Computed values

PET-MAD-S 1.6 (machine-learned potential) predicts that Y5InN6 [C2/m] has a compression modulus of 156 GPa.